Computed values

Formula, Case, Functional, Remark, Harmonic frequency [1/cm]
β-Si3N4(0001) with 6.0 NH2 and 6.0 NH per nm², "band of the twist of CH2 bonded to C and N (the higher in wavenumber of 2 such; one mode per cell) at the reacting site before the step N-Hf(NH2)(NEtMe)2* + NH3 → N-Hf(NH2)2(NEtMe)* + HNEtMe (earlier: Hf(NEtMe)4 binds at N-H and loses NEtMe as HNEtMe, then NH3 replaces the grafted group's NEtMe with NH2, releasing HNEtMe), 1.5 nm² cell", r2SCAN+rVV10, such values missed their lab check in r2SCAN+rVV10, 1331